First-principles data

gas-phase reaction Ru(CO)4(py) → Ru(CO)3(py) + CO, py: pyridine; PBE0-D3(BJ); Ru-C distance to the leaving ligand in the reactant: 1.939 Å; total Wiberg-Mayer bond order to the leaving ligand: 0.82; relaxed force constant of the bond that breaks: 224 N/m; Bader charge on the leaving ligand in the reactant: -0.24 e; electronic dissociation energy to unrelaxed fragments: 184 kJ/mol
gas-phase reaction Ru(hfac)2(CO)2 → Ru(hfac)2(CO) + CO, hfac: hexafluoroacetylacetonato; PBE0-D3(BJ); Ru-C distance to the leaving ligand in the reactant: 1.873 Å; total Wiberg-Mayer bond order to the leaving ligand: 1.02; relaxed force constant of the bond that breaks: 298 N/m; Bader charge on the leaving ligand in the reactant: -0.06 e; electronic dissociation energy to unrelaxed fragments: 227 kJ/mol